First-principles data

C_O with added H near the a-Al2O3/a-InGa3Zn2O8 interface, in the amorphous InGa3Zn2O8, 1.8 Å away from interface 1 by HSE06 (remark: one site in one model; shallow levels aren't counted; the passivant doesn't stay bonded at the defect; includes a wider rearrangement of the stack) => charge state stable throughout the band gap of amorphous InGa3Zn2O8 7 e
(100)-oriented Si0.5Ge0.5 (2×1 surface reconstruction, termination of 1 Cl/dimer atom), one impact of a neutral 25 eV Ar atom, 0° incidence (along the normal), aimed 0.1 Å from the top Si atom, passing an Cl 1.9 Å above the top at 0.64 Å and an Si at the top at 0.10 Å, slab temperature 0 K, depths from the uppermost host atom, positive into the slab by r2SCAN molecular dynamics (remark: one trajectory, not a mean) => kinetic energy (KE) of the substrate atoms at a simulation time of 507.3 fs 5.85 eV, kinetic energy (KE) of the substrate atoms at a simulation time of 675.3 fs 3.62 eV
CoCl2 adsorbed on Co/Si-terminated CoSi(100) precovered with 15.4 H per nm², 1.17 nm² cell by RPBE//rev-vdW-DF2 (remark: the same calculation in rev-vdW-DF2 missed its lab check on clean surfaces) => adsorption energy E_ads (negative = bound) -1.50 eV, ΔE_ads relative to the clean surface (positive = weaker adsorption) 1.11 eV
the gas-phase dissociation Cr(CO)4(NCMe) → Cr(CO)4 + MeCN, NCMe: acetonitrile by ωB97M-V//ωB97X-D3(BJ) (remark: not checked against measurements) => energy required to break the bond at T = 0 K 1.30 eV
In-Ga-Zn oxide (amorphous, 1:4:1 metal atomic ratio), O atom (bonded to 1 In, 2 Ga and 1 Zn; 2.57 Å from the defect) at an O vacancy holding one H (charge -1; as H on metal; the missing O was bonded to 2 Ga; nearest metals Ga at 1.9 Å, Ga at 2.3 Å, Zn at 2.6 Å, Ga at 2.9 Å and Zn at 3.0 Å) by LAK on r2SCAN geometries (remark: such values missed their lab check; a learned potential made the glass; metals trap two of the electrons, and in HSE06 such forms are almost never as stable as charge +1) => NQCC C_Q for ¹⁷O -2.80 MHz
alpha-Al2O3 [R-3c], C on O's site next to Si on Al's site, charge +1, spin 1, about C1 symmetry, nucleus: Al with 5 O at 1.81 to 1.99 Å and 1 C at 2.18 Å, 2.18 Å from the atom with the most spin by HSE06 (remark: the isotropic part lacks core polarization) => a_iso(²⁷Al) 27.3 MHz, ²⁷Al dipolar hyperfine coupling b (A_∥ = a_iso + 2b) 6.31 MHz
ruthenium substituted for scandium at the symmetrical Σ11 (113)[1-10] tilt boundary in Al3Sc with the L1_2 structure, 1 solute atom per 1.11 nm² by r2SCAN (remark: not checked against measurements) => lowest segregation energy, referenced to a substitutional site in bulk Al3Sc (negative values favour segregation) -1.17 eV
the gas-phase protolysis NbBr5 + HN(CH3)2 → Nb(N(CH3)2)Br4 + HBr by r2SCAN-D4//ωB97X-D3(BJ) (remark: the same calculation in ωB97M-V missed its lab check on transition metals' reaction enthalpies) => reaction enthalpy ΔH_r (298 K) -2.8 kJ/mol
Ni_1 on Pt(100) by transition-state theory on r2SCAN+rVV10 (remark: this method missed its lab check on barriers) => Γ_hop per path in the easiest direction at 25 °C 0.00014 s⁻¹, Γ_hop per path in the easiest direction at 100 °C 0.29 s⁻¹, Γ_hop per path in the easiest direction at 250 °C 1700 s⁻¹, Γ_hop per path in the easiest direction at 400 °C 210000 s⁻¹
an extra La atom in silicon-rich hydrogenated amorphous silicon nitride (SiN:H) with 13% H, mean over cells' lowest sites by HSE06 on r2SCAN geometries (remark: not checked against measurements; the glass is a bond-switching model) => ε(3+/+) − E_v 0.72 eV
4H-SiC, Sc_Si-Si_C pair, 4H polytype, charge +1, on the Si site with 4 C at 1.88 to 1.89 Å and the C site with 4 Si at 1.88 to 1.90 Å, atom: Si with 2 C at 2.02 to 2.46 Å, 3 Si at 2.10 to 2.22 Å and 1 Sc at 2.58 Å, part of the defect by PBEsol ΔSCF on r2SCAN geometries (remark: such values missed their lab check; the frozen core may make Si's shifts 10 to 20% too large) => Si 2p core-level shift with respect to the site-averaged pristine bulk value -0.35 eV
RuF5(ads) → RuF4(ads) + F(ads) on Ru(0001) at a H precoverage of 11.8 nm⁻², periodic surface cell of 1.02 square nanometres by optB88-vdW//rev-vdW-DF2 (remark: the same calculation in rev-vdW-DF2 missed its lab check on clean surfaces' barriers) => activation energy from the adsorbed reactant 0.36 eV, transition-state level on the energy profile, with the gas-phase reactant as zero -2.83 eV, ΔE_a,app (covered − clean), with gas-phase reference states 1.41 eV
gas-phase protolysis WHCp2F + HF → WCp2F2 + H2 by PBE0-D3(BJ)//ωB97X-D3(BJ) (remark: the same calculation in ωB97M-V missed its lab check on activation energies; DFT didn't confirm the whole path; part of the path wasn't followed, so the barrier may be higher) => enthalpy change from the separated reactants to the singlet activated complex at 298 K 148.2 kJ/mol
the reaction Ni(acac)2* → Ni(CH3C(O)CC(CH3)O)(acac)* + H* on Al/Ni-terminated NiAl(110) precovered with 1.8 CH3CH(CH2)CH3 per nm², 1.64 nm² cell, acac: acetylacetonate by harmonic transition-state theory on RPBE//rev-vdW-DF2 (remark: may be too fast, as any rise to the separated fragments isn't counted; the reactant is unbound in this method, so this means little) => log₁₀ of the forward rate constant k_f (s⁻¹) at 200 °C -10.9, log₁₀ of the forward rate constant k_f (s⁻¹) at 300 °C -7.1, log₁₀ of the forward rate constant k_f (s⁻¹) at 400 °C -4.3
ScH2Cl + H2 → ScH3 + HCl (gas-phase protonolysis) by collision-limit rate theory on PBE0-D3(BJ)//ωB97X-D3(BJ) (remark: the same calculation in ωB97M-V missed its lab check on rates; no saddle was found, and the real rate may be far lower) => log10 rate constant (upper bound, cm3 molecule-1 s-1, 100 °C, high-P limit) -39.5, log10 rate constant (upper bound, cm3 molecule-1 s-1, 200 °C, high-P limit) -33.0, log10 rate constant (upper bound, cm3 molecule-1 s-1, 300 °C, high-P limit) -28.8, log10 rate constant (upper bound, cm3 molecule-1 s-1, 400 °C, high-P limit) -25.8
the gas-phase ligand exchange WH(CH3)5 + SiH4 → WH2(CH3)4 + SiH3CH3 by ωB97X-D3(BJ) => W-H bond length in the first product (bond formed by the reaction) 1.68 Å, Mayer bond order of the new W-H bond in the first product 0.92, Hirshfeld charge q(W) in the first product 0.54 e, length of the newly formed Si–C bond in the second product 1.87 Å, Mayer bond order of the new Si-C bond in the second product 1.10, Hirshfeld atomic charge of Si in the second reaction product 0.31 e
first intermediate of Si-N bond cleavage by H2PO4⁻ in the silicon nitride cluster model Si(NH2)F2-NHSiH3 in aqueous solution, 3 further explicit waters, etchant at 1 mol/L, associative path; at this point: adduct by B3LYP-D4/C-PCM => Si(central)–N(leaving) bond length 1.712 Å, d(Si–O) of the new bond 1.676 Å, ∠(new bond, bond to LG) 124 deg
NbSi2 [P6222, no. 180], Ca_Si defect by r2SCAN => partial charge on calcium from Bader analysis 1.12 e, magnetic moment on the Ca atom 0 Bohr magnetons, trace of the relaxation volume tensor 14.4 Å³, closest Ca-Si contact 2.72 Å, closest Ca-Nb contact 2.79 Å
NH2 adsorbed on Mo(110) precovered with 6.2 I per nm², 1.12 nm² cell by rev-vdW-DF2 => net atoms-in-molecules (AIM) charge of the adsorbate -0.50 e, adsorbate-induced work function change -0.10 eV, highest harmonic vibrational frequency of the adsorbate 3371 cm-1
added lanthanum atom in borosilicate glass with B:Si = 4:15, ground-state site in each structural model, averaged over models by r2SCAN+rVV10 on r2SCAN geometries (remark: not checked against measurements; the glass is a bond-switching model) => ε(3+/+) − E_v 2.19 eV, ε(+/0) − E_v 4.71 eV
MoSi2 [I4/mmm], randomly placed Mo atoms on Si sites, 3.2 per 100 lattice sites, or 5% of the Si sites, begun with parallel moments, atoms at rest, averaged over directions, two spin channels in parallel by PBEsol + Kubo-Greenwood (remark: spin mixing could raise it; the true value may be far higher, owing to localization; the host has few or slow carriers, so it may be off severalfold; relaxed without spin) => ρ_res 384 μΩ·cm, ratio of residual resistivity ρ_0 to defect content 120 μΩ cm per % of sites
bare Ta(110) surface, ordered monolayer of the thiol C6HF5S (R-SH → RS* + ½ H2, R = pentafluorophenyl), 4.35 molecules per square nanometre, with 2 in the computational cell by optB88-vdW on rev-vdW-DF2 geometries (remark: not checked against measurements) => energy change per molecule on reaction of the gas with the uncoated surface (negative if energy is released) -3.07 eV
bulk solid phase of CrF3 [R-3c], etch reaction CrF3(s) + 2 Hacac(g) → CrF(acac)2(g) + 2 HF(g) by RPBE//r2SCAN+rVV10 (remark: only r2SCAN+rVV10 has a lab check's verdict) => overall ΔE per removed atom 0.89 eV
AlN, B_Al-V_N pair, charge +2, Cs symmetry, atom: the defect's B, with 3 N as neighbours by r2SCAN => on-site force constant along the stiffest axis (all other atoms fixed) 27.0 eV/Å², middle eigenvalue of the on-site force-constant matrix with all other atoms held fixed 26.5 eV/Å², minimum principal value of the onsite force-constant tensor Φ_ii (all other atoms clamped) 17.6 eV/Å²
GaN, Cd_Ga-Mg_Ga pair, energetically preferred configuration in each charge state by DD-r2SCAN (remark: not checked against measurements) => ε(0/-) − E_v 0.64 eV, pressure coefficient of ε(0/-1) − E_V -1 meV/GPa, d(E_C − E_T)/dp, 0/-1 level 38 meV/GPa
Hf0.5Zr0.5O2 in the orthorhombic Pbcn structure with 6.25% Ba and 6.25% W substitution on the cation sublattice, no applied stress, one SQS realization with cell contents Hf14Zr14Ba2W2O64 by r2SCAN+rVV10 => effective coordination number of tungsten 5.7, average bond length of W 1.928 Å, effective coordination number of oxygen 2.7, average bond length of O 2.078 Å
H interstitial defect in the vicinity of the orthorhombic HfO2(100)/a-Al2O3 interface, 1.5 Å into the orthorhombic HfO2 from interface 1, bonded to 1 Hf + 1 O at charge +1, bonded to 2 Hf at charge -1 by HISS (remark: one site in one model; shallow levels aren't counted) => preferred charge state with E_F at the top of the valence band of orthorhombic HfO2 1 e, stable charge q for E_F at the CBM of orthorhombic HfO2 -1 e
In-Ga-Zn oxide (amorphous, 1:3:6 metal atomic ratio), Zn atom (bonded to 4 O; 3.08 Å from the defect) at an O vacancy (charge 0; the missing O was bonded to 2 Ga and 1 Zn; nearest metals Ga at 1.0 Å, Ga at 2.0 Å, Zn at 2.4 Å, Zn at 3.1 Å and Zn at 3.6 Å) by HSE06 on r2SCAN geometries (remark: such values missed their lab check; a learned potential made the glass) => ⁶⁷Zn C_Q -21.2 MHz
monoclinic ZrO2 [P21/c, no. 14], Si_Zr-V_O pair, charge +1, spin 1/2, on the O site with 3 Zr at a mean 2.09 Å, about C1 symmetry, nucleus: Zr with 6 O at 2.04 to 2.35 Å, 3.82 Å from the atom with the most spin by DD-PBE0 on HSE06 geometries (remark: this charge is never the stable one) => spin density integrated over the atom's Voronoi cell 0.319 electrons
the gas-phase ion-pair formation e⁻ + Ti(OMe)4(SMe2) → Ti(OMe)4⁻ + Me2S⁺ + e⁻ by ωB97M-V//ωB97X-D3(BJ) (remark: not checked against measurements) => thermochemical threshold E_th(0 K) 8.38 eV
amorphous In-Ga-O with In:Ga = 1:2, O atom (bonded to 2 In and 1 Ga; 3.79 Å from the defect) at an O vacancy holding one H (charge -1; as H on metal; the missing O was bonded to 2 In and 2 Ga; nearest metals In at 1.8 Å, Ga at 2.0 Å, In at 2.1 Å, Ga at 2.5 Å and Ga at 3.7 Å) by r2SCAN (remark: such values missed their lab check; a learned potential made the glass; metals trap two of the electrons, and in HSE06 such forms are almost never as stable as charge +1) => NQCC C_Q for ¹⁷O 6.06 MHz, quadrupolar asymmetry 0.47
monocation [Bi(CH3N5)2(OH)2(H2O)]⁺ in water solution, roughly square pyramidal, singlet, ligand bound by 2 ring N, protonated at ring N ×2; ligand, in any protonation state: 5-aminotetrazolate by ωB97M-V/SMD//B3LYP-D4 with no outer waters => Wiberg bond index (WBI) for Bi–N(ligand ring) 0.30, Bi–OH Wiberg bond index (min) 0.62, largest Wiberg index between bismuth and any coordinated OH⁻ 0.66, Wiberg bond index (WBI) of the Bi–water bond 0.12